Simulation summary

* ordered Sn0.5Ge0.25Si0.25O2 [P2/m]: rigid-ion Morse (force field) volume per atom 10.4 Å³ per atom
* (001)-oriented FHfN surface [P-1], d_slab = 10.6 Å: DFT (PBE) E_vac − E_VBM 5.21 eV